First-principles data

NbGdO4 in C2/c, no. 15, Ti-for-Gd substitution (Ti_Gd), sublattice concentration 1/4; r2SCAN0; computed gap between filled and empty levels 3.814 eV; net spin moment of the cell 22 μB; largest spin moment on one atom 6.957 μB